{"compound": "a-In-Ga-O (cation ratio In:Ga = 3:1)", "system": "O atom (neighbours Ga at 1.89 Å (which has 5 O), In at 2.16 Å (5 O), In at 2.22 Å (6 O), In at 2.25 Å (5 O); 3.89 Å from the defect) at an O vacancy (charge +2; the missing O was bonded to 1 In and 2 Ga; nearest metals Ga at 2.1 Å, In at 2.3 Å, Ga at 2.8 Å, In at 3.4 Å and Ga at 3.4 Å)", "method": "LAK with a full core hole on r2SCAN geometries", "remark": "such values missed their lab check; a learned potential made the glass; includes a lasting rearrangement of the glass", "shift of the onset of the O K-edge absorption (relative to the same atom without the defect) [eV]": -0.14, "shift of the centroid of the O K-edge absorption (relative to the same atom without the defect) [eV]": -0.24}
{"compound": "Ga₂O₃ in the amorphous state", "system": "O atom (neighbours Ga at 1.85 Å (which has 4 O), Ga at 1.89 Å (4 O), Ga at 2.05 Å (5 O); 3.57 Å from the defect) at an O vacancy (charge 0; the missing O was bonded to 2 Ga; nearest metals Ga at 1.3 Å, Ga at 1.6 Å, Ga at 3.0 Å, Ga at 3.5 Å and Ga at 3.7 Å)", "method": "r2SCAN with a full core hole", "remark": "such values missed their lab check; a learned potential made the glass; includes a lasting rearrangement of the glass", "shift of the onset of the O K-edge absorption (relative to the same atom without the defect) [eV]": -0.42, "shift of the centroid of the O K-edge absorption (relative to the same atom without the defect) [eV]": 0.31}
{"compound": "amorphous InGaZnO4 of low density (4.75 g/cm³)", "system": "O atom (neighbours Ga at 1.82 Å (which has 3 O), Zn at 1.94 Å (4 O), In at 2.07 Å (5 O); 2.84 Å from the defect) at an O vacancy (charge 0; the missing O was bonded to 2 In and 1 Ga; nearest metals In at 1.7 Å, Ga at 1.7 Å, In at 1.8 Å, Zn at 3.4 Å and In at 3.8 Å)", "method": "LAK with a full core hole on r2SCAN geometries", "remark": "such values missed their lab check; a learned potential made the glass", "shift of the onset of the O K-edge absorption (relative to the same atom without the defect) [eV]": -0.53, "shift of the centroid of the O K-edge absorption (relative to the same atom without the defect) [eV]": 0.15}
{"compound": "a-In-Ga-O (cation ratio In:Ga = 1:1)", "system": "O atom (neighbours Ga at 2.02 Å (which has 5 O), In at 2.17 Å (5 O), In at 2.19 Å (6 O), Ga at 2.27 Å (4 O); 2.37 Å from the defect) at an O vacancy (charge 0; the missing O was bonded to 3 In and 1 Ga; nearest metals Ga at 1.8 Å, In at 1.8 Å, In at 2.2 Å, In at 2.5 Å and Ga at 3.3 Å)", "method": "LAK with a full core hole on r2SCAN geometries", "remark": "such values missed their lab check; a learned potential made the glass", "shift of the onset of the O K-edge absorption (relative to the same atom without the defect) [eV]": -0.59, "shift of the centroid of the O K-edge absorption (relative to the same atom without the defect) [eV]": -0.16}
{"compound": "amorphous In-Ga-Zn oxide (In:Ga:Zn = 2:1:2)", "system": "O atom (neighbours Zn at 1.88 Å (which has 3 O), Zn at 1.94 Å (4 O), In at 2.03 Å (6 O); 3.02 Å from the defect) at an O vacancy (charge 0; the missing O was bonded to 1 In and 3 Zn; nearest metals Zn at 1.5 Å, Zn at 1.6 Å, In at 2.0 Å, Zn at 3.1 Å and Ga at 3.6 Å)", "method": "r2SCAN with a full core hole", "remark": "such values missed their lab check; a learned potential made the glass", "shift of the onset of the O K-edge absorption (relative to the same atom without the defect) [eV]": -0.29, "shift of the centroid of the O K-edge absorption (relative to the same atom without the defect) [eV]": 0.09}
{"compound": "non-crystalline In–Ga–Zn oxide with [In]:[Ga]:[Zn] = 10:1:1", "system": "O atom (neighbours In at 2.07 Å (which has 5 O), In at 2.10 Å (6 O), In at 2.13 Å (6 O); 2.88 Å from the defect) at an O vacancy (charge 0; the missing O was bonded to 3 In; nearest metals In at 1.9 Å, In at 2.0 Å, In at 2.3 Å, In at 3.5 Å and In at 3.8 Å)", "method": "r2SCAN with a full core hole", "remark": "such values missed their lab check; a learned potential made the glass; it may ionize in a larger cell", "shift of the onset of the O K-edge absorption (relative to the same atom without the defect) [eV]": -0.55, "shift of the centroid of the O K-edge absorption (relative to the same atom without the defect) [eV]": 0.06}
{"compound": "non-crystalline In–Ga–Zn oxide with [In]:[Ga]:[Zn] = 1:3:2", "system": "O atom (neighbours Ga at 1.90 Å (which has 5 O), Ga at 1.94 Å (4 O), Zn at 2.18 Å (4 O), In at 2.25 Å (5 O); 1.91 Å from the defect) at an O vacancy (charge +2; the missing O was bonded to 3 Ga; nearest metals Ga at 1.9 Å, Ga at 1.9 Å, Ga at 2.4 Å, Zn at 2.7 Å and Zn at 3.1 Å)", "method": "LAK with a full core hole on r2SCAN geometries", "remark": "such values missed their lab check; a learned potential made the glass", "shift of the onset of the O K-edge absorption (relative to the same atom without the defect) [eV]": 0.75, "shift of the centroid of the O K-edge absorption (relative to the same atom without the defect) [eV]": -0.04}
{"compound": "non-crystalline In–Ga–Zn oxide with [In]:[Ga]:[Zn] = 5:1:6", "system": "O atom (neighbours Zn at 1.87 Å (which has 4 O), In at 2.03 Å (5 O), In at 2.14 Å (6 O); 2.9 Å from the defect) at an O vacancy (charge +2; the missing O was bonded to 2 In and 1 Ga; nearest metals In at 2.2 Å, Ga at 2.5 Å, Zn at 3.2 Å, Zn at 3.3 Å and In at 3.3 Å)", "method": "r2SCAN with half a core hole", "remark": "such values missed their lab check; a learned potential made the glass; includes a lasting rearrangement of the glass", "shift of the onset of the O K-edge absorption (relative to the same atom without the defect) [eV]": -0.36, "shift of the centroid of the O K-edge absorption (relative to the same atom without the defect) [eV]": 0.01}